DFT results

DFT-HSE06 gives the Y-Fe-Ga compound Y2Fe2Ga (space group Immm) a magnetic moment of 1.0 μB per atom. mBEEF gives ferric niobate (space group Cmmm) (remark: not the ground state) a magnetic moment of 0.8 μB per atom. DFT-HSE06 gives the Ta-Fe compound Ta5Fe (space group P4/mmm) (-2.4% (100) biaxial strain) a magnetic moment of 0.1 μB per atom. DFT-HSE06 predicts that ZrMn2S6 (zirconium manganese sulfide) (space group P-3m1) has a magnetic moment of 0.7 μB per atom.